Simulation summary

Y8FeGa2 (C2/m), (110) surface, 9.5 Å film by HSEsol -> work function 3.15 eV
Ti2Ni2Al (P4/mbm), (100) surface, 10.1 Å film by vdW-DF-cx -> work function 3.44 eV
Hf4AuSnN2(11-20) surface (P-6m2), 8.1 Å film by optPBE-vdW -> work function 3.86 eV
B19 TiPd (Pmma), (100) surface, 9.1 Å film by r2SCAN -> work function 4.19 eV
Pt2In3, (0001)-oriented film, about 11 Å thick, with Zn for the outermost In by PBEsol -> work function 4.69 eV
Np2Ni2In(100) surface (P4/mbm), 7.0 Å film by LDA+SOC (remark: not the ground state) -> work function 3.50 eV
ScCo2 (P63/mmc), (10-10) surface, 4.1 Å film by PBEsol -> work function 3.41 eV
ScGe2 (Cmcm), (001) surface, 7.6 Å film by HSE06 -> work function 4.17 eV